Calculations on Sr2NiCuSb2 [P-6m2] with PBEsol+SOC yield a phonon energy below which half of the resistivity at 77 K lies of 12 meV.
With DFT-r2SCAN, we obtain for tetradymite-type Hf$_2$PTe$_2$ a phonon energy below which half of the resistivity at 77 K lies of 10 meV.
Calculations on Ir$_3$ZrCa$_2$ [P6$_3$/mmc] with PBEsol+SOC yield a phonon energy below which half of the resistivity at 77 K lies of 7.7 meV.
Calculations on alpha-magnesium with DFT-r2SCAN yield a phonon energy below which half of the resistivity at 77 K lies of 18 meV.
With PBEsol+SOC, we obtain for Al$_{12}$W [Im$\bar{3}$] a phonon energy below which half of the resistivity at 77 K lies of 19 meV.
Calculations on phi-AgIn2 [I4/mcm] with DFT-r2SCAN yield a phonon energy below which half of the resistivity at 77 K lies of 6.0 meV.
With PBEsol+SOC, we obtain for InAuNb$_4$ [Cmmm] a phonon energy below which half of the resistivity at 77 K lies of 17 meV.
Calculations on dihafnium sulfide [P6$_3$/mmc] with DFT-r2SCAN yield a phonon energy below which half of the resistivity at 77 K lies of 13 meV.
Calculations on YScIn6 [P4/mmm] with DFT-r2SCAN yield a phonon energy below which half of the resistivity at 77 K lies of 11 meV.
Calculations on Pt$_2$PdMg$_3$Sc$_3$ [P$\bar{6}$2m] with PBEsol+SOC yield a phonon energy below which half of the resistivity at 77 K lies of 6.2 meV.
Calculations on SnZrScC [P6$_3$mc] with PBEsol+SOC yield a phonon energy below which half of the resistivity at 77 K lies of 13 meV.
Calculations on HfI3 [P63/mcm] with PBEsol+SOC yield a phonon energy below which half of the resistivity at 77 K lies of 6.8 meV.
With DFT-r2SCAN, we obtain for β-ZnPd [P4/mmm] a phonon energy below which half of the resistivity at 77 K lies of 12 meV.
Calculations on Al$_2$Ni$_4$Y$_2$La [C2/m] with DFT-r2SCAN yield a phonon energy below which half of the resistivity at 77 K lies of 13 meV.
Calculations on PtCaSi$_3$ [I4mm] with DFT-r2SCAN yield a phonon energy below which half of the resistivity at 77 K lies of 16 meV.
With DFT-r2SCAN, we obtain for Pd$_2$YGe$_2$ [I4/mmm] a phonon energy below which half of the resistivity at 77 K lies of 9.4 meV.